Calculated properties

NiRuCl₆ [C2] by LDA (remark: doubtful: it includes the strain energy of another functional's geometry) → formation energy -0.76 eV atom⁻¹
Ca₃SbPO₈ [R3m] by PBE (remark: doubtful: it includes the strain energy of another functional's geometry) → formation energy -2.33 eV atom⁻¹
PtNiAu₂ [P2/m] by PBEsol → formation energy 0.09 eV atom⁻¹
TiZr₂TaSi₄ [Pmm2] by PBEsol → formation energy -0.56 eV atom⁻¹
ordered Cd₀.₄Zn₀.₆Te [R3m] by rSCAN (remark: doubtful: it includes the strain energy of another functional's geometry) → formation energy -0.53 eV atom⁻¹
Sc₃HfRu₈ [R3m] by BLYP (remark: doubtful: it includes the strain energy of another functional's geometry) → formation energy -0.39 eV atom⁻¹
L12 NiPt₃ [Pm3̄m] by LDA → formation energy -0.05 eV atom⁻¹
Mg₃SSe₂ [P3̄m1] by PBEsol → formation energy -1.33 eV atom⁻¹
Ba₂HgB₂O₆ [R3̄m] by PBE → formation energy -2.22 eV atom⁻¹
ordered Hf₀.₅Zr₀.₅Ni₃ [P6̄m2] by revPBE (remark: doubtful: it includes the strain energy of another functional's geometry) → formation energy -0.48 eV atom⁻¹
Sn₄O₇Te [Pmm2] by PBEsol → formation energy -1.32 eV atom⁻¹
PtCoSi [F-43m] by PBEsol (remark: doubtful: it includes the strain energy of another functional's geometry) → formation energy -0.56 eV atom⁻¹
LuGaO3 [C2/m] by r2SCAN+rVV10 (remark: doubtful: it includes the strain energy of another functional's geometry) → formation energy -3.02 eV atom⁻¹
Li₄AgInSn₂ [R3̄m] by TPSS (remark: doubtful: it includes the strain energy of another functional's geometry) → formation energy -0.30 eV atom⁻¹
WIr [P4/mmm] by RPBE → formation energy -0.27 eV atom⁻¹
AuMnAs [P4/nmm] by PET-OMat-S (machine-learned potential) (remark: not the ground state) → formation energy 0.04 eV atom⁻¹
B6N5Sb [R32] by LDA (remark: doubtful: it includes the strain energy of another functional's geometry) → formation energy -0.56 eV atom⁻¹
PbTi₂NbO₆ [P4/mmm] by MACE-MPA-0 (machine-learned potential) → formation energy -2.17 eV atom⁻¹
PdPt₅Al₆ [C2/m] by PBEsol → formation energy -0.95 eV atom⁻¹
HfTeSe₂, 2D sheet by r2SCAN (remark: doubtful: it includes the strain energy of another functional's geometry) → formation energy -1.03 eV atom⁻¹
MgRu₂ [Fd3̄m] by PBEsol → formation energy 0.23 eV atom⁻¹
Na₂InScF₆ [Fm3̄m] by PBEsol → formation energy -2.81 eV atom⁻¹
Sc₂InGaO₆ [P3̄m1] by PBE → formation energy -2.44 eV atom⁻¹
ordered Hf₀.₅Zr₀.₅O₂ [Pc] by revPBE (remark: doubtful: it includes the strain energy of another functional's geometry) → formation energy -3.24 eV atom⁻¹
CrMnTe2 [P-3m1] by PBEsol → formation energy 0.02 eV atom⁻¹
NaHgAsS₃ [Cc] by PBE → formation energy -0.43 eV atom⁻¹
ZrTa3C4 [Pmmm] by optB86b-vdW (remark: doubtful: it includes the strain energy of another functional's geometry) → formation energy -0.78 eV atom⁻¹
MgCdZn₂S₄ [P3m1] by PBE → formation energy -0.89 eV atom⁻¹
ordered Sn₀.₃₇₅Si₀.₆₂₅ [R3m] by PBE → formation energy 0.14 eV atom⁻¹
titanium orthosilicate [P6₃mc] by SevenNet-0 (machine-learned potential) → formation energy -2.96 eV atom⁻¹
PtPd3Si4 [P4mm] by PET-OMat-S (machine-learned potential) → formation energy -0.51 eV atom⁻¹
Cd₄Mn₂S₃Se₃ [P3m1] by r2SCAN → formation energy -0.84 eV atom⁻¹